Computed values

Compound; experimental value; Method; Remark; Valence band step from the substrate to the film [eV]; Conduction band step from the substrate to the film [eV]
P21/c SrNb2O6(010) on F-43m InAs(110); -; r2SCAN+rVV10 with HSE06 band edges; -; -3.16; 1.06
SrNiF₆(112̄0) (R3̄m)/TiO₂(100) (P4₂/mnm) interface; -; r2SCAN+rVV10 with HSE06 band edges; -; -2.65; -2.19
RbNdS₂(101̄4) (R3̄m)/GeTe(112̄0) (R3m) interface; -; r2SCAN+rVV10 with HSE06 band edges; 4f levels left out; -1.63; 0.736
Si₃N₄(101̄0) (P6₃/m)/K₂O(111) (Fm3̄m) interface, lattice match 2; -; r2SCAN+rVV10 with HSE06 band edges; -; -1.40; 1.18
Pbam Bi2Al4O9(100) on P4mm BaTiO3(110); -; r2SCAN+rVV10 with HSE06 band edges; -; 0.196; 0.771
GaN(112̄0) (P6₃mc)/HfO₂(011) (Pbca) interface; the interface of GaN with HfO2: valence band offset 0.3 eV (in size), conduction band offset 1.7 eV (HfO2's edge is the higher, ALD HfO2, XPS); r2SCAN+rVV10 with HSE06 band edges; -; 1.68; -1.13
BN(0001) (P6₃/mmc)/CuAlS₂(101) (I4̄2d) interface; -; r2SCAN+rVV10 with HSE06 band edges; -; -0.310; 2.07
SrS(100) (Fm3̄m)/LiAlGe(100) (F4̄3m) interface; -; r2SCAN+rVV10 with HSE06 band edges; -; -3.26; -0.170